Calculated properties

compound  symmetry  theory  result
γ-B  -  r2SCAN  nearest neighbours (B–B) 1.66 Å
monoclinic VSb3(PO4)4  No. 6  r²SCAN+U  nearest neighbours (P–O) 1.51 Å; nearest neighbours (V–O) 1.88 Å; nearest neighbours (Sb–O) 1.95 Å
tetragonal Ni7GaAs2Te2  No. 139  r2SCAN  nearest neighbours (Ni–As) 2.30 Å; nearest neighbours (Ni–Ga) 2.50 Å; nearest neighbours (Ni–Ni) 2.50 Å; nearest neighbours (Ni–Te) 2.57 Å
monoclinic U4TiO4Se4  No. 12  r2SCAN  nearest neighbours (Ti–O) 1.97 Å; nearest neighbours (U–O) 2.28 Å; nearest neighbours (Ti–Se) 2.70 Å; nearest neighbours (U–Se) 3.04 Å
alumohydrocalcite (CaAl2(CO3)2(OH)4·4H2O)  -  r²SCAN+rVV10  nearest neighbours (H–O) 0.98 Å; nearest neighbours (C–O) 1.26 Å; nearest neighbours (Al–O) 1.85 Å; nearest neighbours (Ca–O) 2.36 Å
rhombohedral BaMg4Ag2  No. 166  r2SCAN  nearest neighbours (Mg–Ag) 2.74 Å; nearest neighbours (Ba–Ag) 3.74 Å
Ba8PtIn2  C2/m  r2SCAN  nearest neighbours (Ba–Pt) 3.18 Å; nearest neighbours (Ba–In) 3.60 Å
triclinic PtSi4P4  No. 1  r2SCAN  nearest neighbours (Si–P) 2.21 Å; nearest neighbours (Pt–Si) 2.35 Å
tetragonal Ca3Fe2O5Br2  No. 139  r²SCAN+U+rVV10  nearest neighbours (Fe–O) 1.88 Å; nearest neighbours (Ca–O) 2.39 Å; nearest neighbours (Fe–Br) 3.03 Å
Cs2AgAlCl6  P-3m1  r²SCAN+rVV10  nearest neighbours (Al–Cl) 2.35 Å; nearest neighbours (Ag–Cl) 2.70 Å; nearest neighbours (Cs–Cl) 3.56 Å
orthorhombic NiIr  No. 62  r2SCAN  nearest neighbours (Ni–Ir) 2.57 Å
monoclinic Li3PmSm2Te6  No. 12  r²SCAN+rVV10  nearest neighbours (Li–Te) 3.04 Å; nearest neighbours (Sm–Te) 3.12 Å; nearest neighbours (Pm–Te) 3.14 Å
orthorhombic SnTe2  No. 61  r²SCAN+rVV10  nearest neighbours (Te–Te) 2.78 Å; nearest neighbours (Sn–Te) 3.18 Å
monoclinic CuFeI2Cl2  No. 5  r²SCAN+U+rVV10  nearest neighbours (Fe–Cl) 2.24 Å; nearest neighbours (Cu–Cl) 2.30 Å; nearest neighbours (Fe–I) 2.56 Å
trigonal TiVP2  No. 164  r2SCAN  nearest neighbours (V–P) 2.46 Å; nearest neighbours (Ti–P) 2.49 Å
orthorhombic Mn2Co  No. 63  r2SCAN  nearest neighbours (Mn–Co) 2.49 Å
monoclinic Fe3O(TeO3)3Cl  No. 14  r²SCAN+U  nearest neighbours (Te–O) 1.83 Å; nearest neighbours (Fe–O) 1.94 Å; nearest neighbours (Te–Cl) 2.86 Å
C22H18Cu4I4N4S2  P-1  r²SCAN+rVV10  nearest neighbours (H–C) 1.08 Å; nearest neighbours (N–C) 1.31 Å; nearest neighbours (C–C) 1.38 Å; nearest neighbours (C–S) 1.76 Å; nearest neighbours (N–Cu) 2.02 Å; nearest neighbours (Cu–S) 2.28 Å
rhombohedral BaB2S4  No. 148  r²SCAN+rVV10  nearest neighbours (B–S) 1.79 Å; nearest neighbours (Ba–S) 3.14 Å
monoclinic Sc8Ni2Ir  No. 12  r2SCAN  nearest neighbours (Sc–Ni) 2.48 Å; nearest neighbours (Sc–Ir) 2.73 Å
orthorhombic ThFe5P3  No. 62  r2SCAN  nearest neighbours (Fe–P) 2.29 Å; nearest neighbours (Th–P) 2.90 Å
monoclinic Sc6As2Te3S  No. 12  r2SCAN  nearest neighbours (Sc–S) 2.59 Å; nearest neighbours (Sc–As) 2.69 Å; nearest neighbours (Sc–Te) 2.95 Å
MgCu4P2  P42/mnm  r2SCAN  nearest neighbours (Cu–P) 2.28 Å; nearest neighbours (Mg–P) 2.76 Å
tetragonal La2ZnGa10  No. 139  r2SCAN  nearest neighbours (Ga–Ga) 2.45 Å; nearest neighbours (Zn–Ga) 2.61 Å; nearest neighbours (La–Ga) 3.30 Å